Calculated properties

1. amorphous gallium zinc oxide with an atomic Ga:Zn ratio of 1:5, O atom (bonded to 4 Zn; 3.19 Å from the defect) at interstitial H (charge +1; as a hydroxyl; nearest metals Zn at 2.3 Å, Zn at 2.3 Å, Zn at 2.5 Å, Zn at 2.6 Å and Zn at 2.6 Å): r2SCAN (remark: such values missed their lab check; a learned potential made the glass) electric quadrupole coupling constant C_Q of the O-17 nucleus 2.85 MHz, asymmetry parameter of the nuclear quadrupole interaction 0.71
2. bixbyite indium sesquioxide, Sn–Mg complex (SnIn–MgIn), charge +1, spin 1/2, on the In site with 6 O at a mean 2.18 Å and the In site with 6 O at a mean 2.19 Å, about C1 symmetry, nucleus: Mg with 6 O at 2.09 to 2.24 Å, part of the defect, 2.09 Å from the atom with the most spin: r²SCAN on HSE06 geometries magnesium-25 quadrupole coupling constant eQV_zz/h 5.30 MHz, N↑ − N↓ in the atom's Voronoi cell -0.007 electrons
3. hafnium zirconate (HfZrO4) (Pc), La–Al complex (LaHf–AlHf), polar orthorhombic phase, Hf and Zr in alternate (001) planes, charge -1, spin 1/2, about C1 symmetry, nucleus: O with 1 Al at 2.00 Å, 1 Hf at 2.08 Å, 1 O at 2.20 Å and 1 Zr at 2.22 Å, 2.2 Å from the atom with the most spin: PBEsol on HSE06 geometries (remark: this charge is never the stable one) a_iso(¹⁷O) -48.9 MHz, electron–nuclear dipolar coupling constant T for ¹⁷O (A∥ = A_iso + 2T) -57.0 MHz, nuclear quadrupole coupling constant of ¹⁷O -4.84 MHz, N↑ − N↓ in the atom's Voronoi cell 0.365 electrons
4. wurtzite AlN (P63mc), C on Al's site, net spin 1 μB at charge 0 and 0 μB at charge -1: HSE06 mass-weighted lattice relaxation ΔQ between the 0 and -1 charge states 1.82 amu^½ Å, largest atom displacement on changing charge state, 0/-1 0.34 Å
5. Zn-substituted SrHfO3 perovskite (1 Zn replacing Hf, 1 O vacancy, 8-f.u. cell), 0 K clamped monodomain response, lowest-energy atomic arrangement found, zero-stress geometry in P1, axes apc ≤ bpc ≤ cpc: PBEsol (remark: not checked against measurements) ΔD/(ε0 ΔE) along a between E = ±1 MV/cm 28.7, change in a-axis polarization from 0 to 1 MV/cm for the field polarity with the smaller response 2.45 μC/cm2, volumetric energy density on charging to 1 MV cm⁻¹ in the dielectrically stiffer sense along a 1.22 J/cm³, a-axis polarisation induced by a field of 1 MV/cm in the more polarisable sense 2.45 μC/cm2, capacitive energy density at an a-axis electric field of 1 MV/cm with the softer polarity 1.23 J/cm³
6. polar orthorhombic ZrO2 (space group 29) with a cation-site Ce fraction of 6.25%, lattice-matched to the polar phase's (001) plane under +3% biaxial strain, own minimum-energy orientation, cation disorder from a single Zr30Ce2O64 SQS: r²SCAN+rVV10 effective coordination number of Ce 6.6, mean bond length around Ce 2.283 Å, effective coordination number of Zr 6.4, mean bond length around Zr 2.155 Å, effective coordination number of O 3.2, mean bond length around O 2.161 Å
7. complex of one oxygen vacancy and 2 fluorine atoms near the interface of HfO2 on GaN(0001), interface 1, GaN (0001) (Ga face)/amorphous HfO2, d = 0.8 Å into the HfO2: HSE06 (remark: one site in one model; includes a wider rearrangement of the stack; a lower structure may be missing; not checked against measurements) binding energy (positive if bound) relative to 2 separate atoms of interstitial F 4.2 Å into the amorphous HfO2 (Fermi level at the VBM of GaN) 3.08 eV, binding energy (positive if bound) relative to 2 separate atoms of interstitial F 4.2 Å into the amorphous HfO2 (Fermi level at mid-gap of GaN) 3.08 eV
8. rhombohedral perovskite lanthanum aluminum oxide, Ga interstitial (Ga(i)), in the lowest-lying minimum on its diffusion path: PBEsol (remark: rough, as the host's stress is far from linear; a rival form or path lies close; not checked against measurements) trace of the relaxation volume tensor for q = +1, EF at the VBM 22.6 Å3, charge-state +1 relaxation volume, Fermi level pinned to the conduction band edge 21.4 Å3
9. gallium(III) arsenide (GaAs), Ag at the Ga position (AgGa), total magnetic moment 2 μB for q = 0 and 1 μB for q = -1: DD-r²SCAN (remark: such values missed their lab check) energy released on relaxing charge state 0 from the equilibrium geometry of charge state -1 to its own 0.08 eV, Huang–Rhys factor in charge state 0, starting from the geometry of charge state -1 5.5, effective vibrational energy ħΩ of the charge 0 state along the 0/-1 configuration coordinate 13 meV, energy released on relaxing charge state -1 from the equilibrium geometry of charge state 0 to its own 0.09 eV, Huang–Rhys factor in charge state -1, starting from the geometry of charge state 0 5.9, effective vibrational energy ħΩ of the charge -1 state along the 0/-1 configuration coordinate 13 meV
10. anatase TiO2 with 1 Sb for Ti and 1 N for O in 16 formula units, lowest arrangement found, stress-free, space group Pm, the ideal anatase cell's axes a ≤ b: PBEsol (remark: not checked against measurements) cell parameter a 3.778 Å, unit cell parameter b 3.786 Å, c-axis lattice constant 9.629 Å, volume per f.u. 34.43 Å3, maximum angular distortion of the unit cell from 90° 0.1 °
11. rutile stannic oxide (P4_2/mnm), Co at the Sn position (CoSn), total magnetic moment 2 μB for q = +1 and 1 μB for q = 0: r2SCAN (remark: the spin is unsure; one charge would lose its carrier to a band; this method missed its lab check) (+1/0) charge transition level above the VBM -0.06 eV, donor ionization energy (+1/0) 1.84 eV
12. hydroxylated (-111) surface of monoclinic HfO2 with 2.3 terminal OH/nm² and 2.3 bridging OH/nm², band of the C-C stretch of CH3 bonded to C (mixed with the rock of CH3 bonded to C; the higher in wavenumber of 2 such; one mode per cell) at the reacting site after the step O-H* + Ru(EtCp)(dmpd) → O-Ru(EtCp)* + Hdmpd (dmpd = 2,4-dimethylpentadienyl), simulation cell of 1.3 nm²: rev-vdW-DF2 (remark: such values missed their lab check in r2SCAN+rVV10; the product may have lower forms) harmonic frequency 1050 cm-1
13. clean Si(001)-(2×1) surface, band of the Si-H stretch of SiH bonded to Ge and two Si (one mode per cell) at the reacting site after the step SiHCl3(g) → SiCl3* + H* (at the two atoms of one dimer (bare Si and bare Ge)), simulation cell of 2.4 nm²: r²SCAN+rVV10 (remark: not checked against measurements; the product may have lower forms) IIR per cell (E ⊥ surface) 7.9 km/mol
14. Sn on Ga's site with added H near the interface of amorphous Al2O3 on β-Ga2O3(-201), β-Ga2O3, d = 0.5 Å from interface 1: TASK (remark: one site in one model; includes a wider rearrangement of the stack; the same calculation in HSE06 missed its lab check) ε(+2/0) − E_VBM(β-Ga2O3) 2.53 eV
15. amorphous SiO2 with an amorphous HfO2 overlayer, Hf atom (bonded to 5 O at 1.94 to 2.12 Å; 3.2 Å from the defect's centre; 1.4 Å into the amorphous HfO2 from the interface) at an O vacancy with added 2 H (charge +4; 0.3 Å into the amorphous HfO2 from the interface) in a stack: HSE06 ΔSCF (remark: atoms' shifts narrowly missed their lab check; one small model of the interface; includes a wider rearrangement of the stack; an unsure alignment; the passivant doesn't stay bonded at the defect; the frozen core made Hf's shifts 21% too large in test molecules) defect-induced shift in the Hf 4f binding energy of the same atom 1.47 eV
16. extra I atom on CoSi(100) (Co/Si termination) at a pre-existing I coverage of 6.0 nm⁻², A = 1.17 nm²: rev-vdW-DF2 q_ads (Bader) -0.30 e, change in surface work function after adsorption -0.01 eV, maximum harmonic vibrational wavenumber of the adsorbate 84 cm-1
17. zirconium boride (ZrB2) (P6/mmm), vanadium interstitial: optB86b-vdW on r²SCAN geometries (remark: not checked against measurements; may not be converged with the cell's size) dissolution energy of V, referenced to bulk V 9.91 eV
18. initially bare tetragonal SrTiO3(001), TiO2-ended, after adsorbing 2.5 HF per nm², 1.21 nm² cell: r²SCAN+rVV10 (remark: a rebuilt layer, which a real surface needn't reach; from a provisional projection) mean ICOHP of the intact back bonds to Sr, Ti before the modification (surface O bonded to 1 H of the added atoms) -2.65 eV, mean ICOHP of the intact back bonds to Sr, Ti after the modification (surface O bonded to 1 H of the added atoms) -1.49 eV
19. titanium monosilicide (TiSi) (Pnma), vacancy-assisted Fe migration, Ti-site substitution plus Ti vacancy, b < c < a cell convention: RPBE on r²SCAN geometries (remark: not checked against measurements) solute–vacancy binding enthalpy at 0 K (positive when the pair is bound) 0.29 eV
20. TaN (P-6m2), Ar trapped at a vacancy of N, Ar next to 6 Ta and 8 N, including the vacancy's formation, Ar taken from Ar gas, removed N referred to the pure element: r2SCAN (remark: not checked against measurements) solution energy without ZPE correction 14.46 eV, ZPE-corrected solution energy 14.54 eV
21. SiC (F-43m), Ge on Si's site at the Si core of the 90° Shockley partial, Burgers vector 1/6⟨112⟩, line along ⟨110⟩, glide plane (111), core structure: glide set, with the double-period reconstruction, one defect per 12.3 Å of line: HSE06 on r²SCAN geometries (remark: the same calculation in r2SCAN missed its lab check in Si) dislocation binding energy for a Fermi level 0.64 eV above the valence band maximum, positive if attractive 0.30 eV, dislocation binding energy for a Fermi level 2.23 eV above the valence band maximum, positive if attractive 0.28 eV
22. niobium(IV) carbide (NbC) (Fm-3m), vacancy-assisted Os migration, on the Nb sublattice, in a pair with one Nb vacancy: r2SCAN net Bader charge of the Os atom in the transition state 0.63 e, local magnetic moment on Os in the transition state 0 μ_B, transition-state relaxation volume 3.5 Å3, shortest Os–C separation in the transition-state geometry 1.99 Å
23. F segregant at the Ti-terminated Cu(111)/TiN(111) coincidence interface, 1 solute per 0.66 nm², 4:3 surface unit cell match, twist angle 30°, TiN strain -2.4% and -2.4%: PBEsol (remark: the same calculation in r2SCAN missed its lab check; an idealized interface, with no sites tried inside the TiN; the conductor would break within itself first) effect of solute on work of separation, per solute atom, Rice-Wang (positive = cohesion-enhancing, negative = embrittling), Cu-side fracture surface carrying the solute -0.89 eV
24. alpha-aluminium oxide, Mg–Hf complex (MgAl–HfAl), charge -1, spin 1/2, about C3 symmetry, nucleus: Al with 6 O at 1.85 to 1.98 Å, 5.07 Å from the atom with the most spin, mean of 3 alike: HSE06 (remark: the isotropic part lacks core polarization) smallest-magnitude principal value of the ²⁷Al hyperfine tensor 3.37 MHz, intermediate-magnitude principal component of A(²⁷Al) 3.50 MHz, aluminum-27 A-tensor principal value with the largest magnitude 4.31 MHz
25. the reaction RhCp(CO)2* → RhCp(CO)* + CO* on Rh(100): rev-vdW-DF2 breaking Rh-C bond distance at the TS 2.53 Å, abs(ν_imag) at the TS, rigid slab 198 cm-1, net Bader charge on the adsorbate in the activated complex -0.64 e, ZPE correction to the forward barrier -0.02 eV
26. Ta at the Σ5 (310)[001] symmetric tilt grain boundary in bcc W, substituting for W 2.1 Å from the boundary plane, one solute atom per 0.79 nm²: r2SCAN (remark: this method missed its lab check) energy change on moving the solute from a substitutional site in bulk W to the segregation site 0.12 eV
27. product complex of the gas-phase ligand exchange Cu(P(CH3)3)(acac) + AlCl3 → Cu(P(CH3)3)Cl + Al(acac)Cl2, singlet; acac: acetylacetonate: PW6B95-D3(BJ)//ωB97X-D3(BJ) (remark: not checked against measurements) enthalpy at 298 K with respect to the infinitely separated reactants -239.8 kJ mol⁻¹
28. surface reaction Al(N(CH3)2)2(ads) + RuCl4(ads) → Al(N(CH3)2)2Cl(ads) + RuCl3(ads) on Al/Ru-terminated RuAl(110): RPBE//rev-vdW-DF2 E_act vs. separately adsorbed reactants 0.51 eV
29. C1 N1 Ti2 (I4_1/amd), bound B–vacancy pair, with the vacancy on the Ti site,: PBEsol on rescaled r²SCAN geometries (remark: not checked against measurements) log10 of the vacancy concentration per host atom required to trap 50% of the B at 100 °C -58.7, log10 of the vacancy concentration per host atom required to trap 50% of the B at 400 °C -32.8, log10 of the vacancy concentration per host atom required to trap 50% of the B at 800 °C -20.7
30. triniobium aluminide (Nb3Al) (Pm-3n), freestanding 0.72 nm thick membrane with (100) surface orientation, made, 5 atomic planes, Al/Nb termination top and bottom: r2SCAN (remark: magnetic here, unlike the bulk, perhaps spuriously; functionals differ widely on its moments) N(EF) 0.872 states/(eV atom)
31. Ga2O3 with an amorphous structure, Ga atom (with a share of the trapped electrons; neighbours O at 1.81, 1.85, 1.87 and 1.94 Å; nearest metal Ga at 2.77 Å; 3.61 Å from the defect) at an O vacancy (charge 0; the missing O was bonded to 3 Ga; nearest metals Ga at 2.1 Å, Ga at 2.1 Å, Ga at 2.3 Å, Ga at 3.0 Å and Ga at 3.2 Å): r2SCAN (remark: a learned potential made the glass) Δns in the atomic sphere relative to the same atom without the defect 0.04
32. the reaction ZrCp2Cl2* + AlI2* → ZrCp2Cl* + AlClI2* on Al-terminated D023-ZrAl3(110): harmonic transition-state theory on r²SCAN+rVV10//rev-vdW-DF2 (remark: the same calculation in rev-vdW-DF2 missed its lab check on barriers; a lower minimum lies just before the saddle) 200 °C forward rate constant per site at unit coverages, log10(k/s⁻¹) 12.8, 300 °C forward rate constant per site at unit coverages, log10(k/s⁻¹) 12.7, 400 °C forward rate constant per site at unit coverages, log10(k/s⁻¹) 12.5